Simulation summary

compound  case  method  remark  result
chlorinated α-Al2O3(0001), with 5.1 terminal Cl and 5.1 bridging OH per nm²  recoil ejection of OH from the surface, kick along the outward normal to the group OH as a whole, which has 3 O-Al bonds to the surface and whose O lies 2.63 Å below the highest atom, 1.37 nm² cell at 0 K  r²SCAN+rVV10 on r²SCAN geometries  not checked against measurements  single-point removal energy of neutral OH with no geometry optimization 7.14 eV
Si(110), with one H on each top Si atom, then modified (added HCl: 0.8 per nm²)  recoil ejection of SiH2 from the surface, kick along the outward normal to the group SiH2 as a whole, which has 2 Si-Si bonds to the surface and whose Si lies 1.36 Å below the highest atom, 1.25 nm² cell at 0 K  RPBE on r²SCAN geometries  the same calculation in r2SCAN missed its lab check on differences between elements' cohesive energies  single-point removal energy of neutral SiH2 with no geometry optimization 4.63 eV
(001) face of monoclinic HfO2, reconstructed while bare and then modified by O-to-S exchange at 8.5 per nm²  recoil ejection of HfS from the surface, kick along the outward normal to the group HfS as a whole with ligands that it shared with its neighbours, which has 2 Hf-O, 3 Hf-S and 1 S-Hf bonds to the surface and whose Hf lies 1.38 Å below the highest atom, 1.06 nm² cell at 0 K  HSE06 on r²SCAN geometries  not checked against measurements  single-point removal energy of neutral HfS with no geometry optimization 14.68 eV
initially clean Al(110) surface with F at a coverage of 6.7 × 10¹⁴ cm⁻²  recoil ejection of AlF from the surface, kick along the outward normal to the group AlF as a whole with ligands that it shared with its neighbours, which has 7 Al-Al and 1 F-Al bonds to the surface and whose Al lies 3.85 Å below the highest atom, 0.90 nm² cell at 0 K  PBEsol on r²SCAN geometries  the same calculation in r2SCAN missed its lab check on differences between elements' cohesive energies  single-point removal energy of neutral AlF with no geometry optimization 3.98 eV
reconstructed amorphous SiO2 with free OH after addition of HCl at 4.1 per nm²  recoil ejection of SiCl2 from the surface, kick along the outward normal to the group SiCl2 as a whole, which has 2 Si-O bonds to the surface and whose Si lies 1.29 Å below the highest atom, 1.45 nm² cell at 0 K  PBEsol on r²SCAN geometries  not checked against measurements; a learned potential made the glass  single-point removal energy of neutral SiCl2 with no geometry optimization 10.13 eV
initially clean Mo(110) surface with F at a coverage of 4.8 × 10¹⁴ cm⁻²  recoil ejection of MoF2 from the surface, kick along the outward normal to the group MoF2 as a whole with ligands that it shared with its neighbours, which has 10 Mo-Mo and 4 F-Mo bonds to the surface and whose Mo lies 1.37 Å below the highest atom, 0.84 nm² cell at 0 K  DFT-r2SCAN  this method missed its lab check on differences between elements' cohesive energies  single-point removal energy of neutral MoF2 with no geometry optimization 10.75 eV
2×1-reconstructed Si0.5Ge0.5(100) with one H on each dimer atom, modified by adding O at 1.6 per nm²  recoil ejection of SiO2 from the surface, kick along the outward normal to the group SiO2 as a whole with ligands that it shared with its neighbours, which has 1 Si-Si, 1 Si-Ge and 2 O-Si bonds to the surface and whose Si lies 2.70 Å below the highest atom, 1.22 nm² cell at 0 K  PBEsol on r²SCAN geometries  not checked against measurements  single-point removal energy of neutral SiO2 with no geometry optimization 11.51 eV
F-modified MgO(100) (O → 2 F, 5.7 per nm²), initially bare  recoil ejection of Mg from the surface, kick along the outward normal to the Mg atom, which has 1 Mg-O and 4 Mg-F bonds to the surface and lies 0.16 Å below the highest atom, 1.41 nm² cell at 0 K  RPBE on r²SCAN geometries  not checked against measurements  unrelaxed binding energy of Mg (cost of removal as a neutral atom, all atoms fixed) 10.08 eV